BC3FeMn3 in Pm was studied in PBEsol (remark: doubtful: the cell and its end members may not have kept one structure), where its energy of mixing ΔE_mix (reference states: Mn3FeB4 and Mn3FeC4, both in space group Pm) equals -27.94 meV atom⁻¹.

Heusler AlCo2Zr(110) surface (film thickness 6.4 Å) was studied in HSE12s (remark: doubtful), where its E_vac − EF equals 3.85 eV.

Within r²SCAN, the (001) surface of Rb in I4/mmm (21.3 Å film) is found to have an electronic density of states near the Fermi level (within about 0.2 eV) of 0.928 states/eV per atom.

Within HSEsol, the (10-10) surface of SrIn5 in P6/mmm (17.9 Å film) (remark: doubtful: it includes the strain energy of another functional's geometry) is found to have a surface energy σ of 0.78 J/m2.

CuMgP(11-20) surface in P63mc (film thickness 11.8 Å) was studied in rev-vdW-DF2 (remark: doubtful: the cells may differ in a second way, such as a distortion that only some of them made, so their differences needn't come from the stated change), where its calculated energy band gap equals 0.70 eV.

Within HSE06, Y2Mg3Si2 in P-1 is found to have an electronic density of states near the Fermi level (within about 0.4 eV) of 0.391 states/eV per atom.

Within HSE06, a neutral Cu interstitial in InGa6AlN8 in F-43m (32-atom cell, from the pure elements) (remark: doubtful: it includes the strain energy of another functional's geometry) is found to have a formation enthalpy of 4.99 eV.

Within PET-OMAD-S (machine-learned potential), Pt4Ta3 in I4/mmm is found to have an elastic stiffness c44 of 120.2 GPa and a Poisson's ratio (Voigt–Reuss–Hill average) of 0.366.

Within LDA, Sc substituting for Zr (Sc_Zr) in a sheet of Se4SnZr (on 1 of 4 sublattice sites) is found to have an E_vac − EF of 6.33 eV.

Within PBEsol, Cd substituting for Gd (Cd_Gd) in GdO4V in I41/amd (on 1 of 6 sublattice sites) is found to have a unit cell dimension a of 7.168 angstrom, a length of lattice vector c of 6.311 angstrom, a ⟨d⟩ from the doped site to its 8 NNs of 2.433 angstrom and an atomic volume change ΔΩ/Ω0 of -0.233 %.

A neutral Br vacancy in Cs2SrMnBr6 in P-3m1 (30-atom cell) was studied in DD-r2SCANH, where its calculated widest band gap in the vicinity of the Fermi level equals 4.594 eV, its total magnetization of the cell equals 16 Bohr magnetons and its maximum atom-resolved spin moment equals 4.757 Bohr magnetons.

Cu3Ni(11-20) surface in P-6m2 (film thickness 5.0 Å) was studied in HSE06 (remark: doubtful: it includes the strain energy of another functional's geometry), where its surface energy σ equals 1.46 J/m2.

Within PBEsol+DMFT, P substituting for Se (P_Se) (site 4 of 4) in Mo2NbSe8V in P-6m2 (on 1 of 24 sublattice sites) is found to have a largest long-lived d-shell local moment in the paramagnetic state of 0.639 Bohr magnetons and an instantaneous d-shell moment (maximum over sites) of 1.902 Bohr magnetons.

Ni substituting for vanadium (Ni_V) in Cl6TiV in C2/m (on 1 of 4 sublattice sites) was studied in HSE03, where its calculated widest band gap in the vicinity of the Fermi level equals 1.193 eV, its calculated gap between the highest occupied and lowest unoccupied levels equals 1.193 eV, its total magnetization of the cell equals 1 Bohr magnetons and its maximum atom-resolved spin moment equals 2.311 Bohr magnetons.

Au3Ga6Sr2(10-10) surface in P-62m (film thickness 6.8 Å) was studied in AM05, where its E_vac − EF equals 2.90 eV.

Zn2CdHgTe3Se in Cm was studied in SevenNet-0+D3(BJ) (machine-learned potential), where its volume equals 30.0 Å3/atom.